CrRu6Sn (P4/mmm)
functional: DFT-LDA
D(E) averaged from about 0.2 eV below to about 0.2 eV above EF: 1.285 states/eV per atom

MgReF6 (R-3), under 10 GPa pressure
functional: TASK
maximum atom-resolved spin moment: 2.808 μB

LiHg2TlTe4 (C2)
functional: PET-OMAD-S (machine-learned potential)
E − E(I-42m ordering): -0.714 meV atom⁻¹

Mg3Cu2Zn2P4 (P-3m1)
functional: GGA-PBEsol
average volume per atom: 16.0 Å3/atom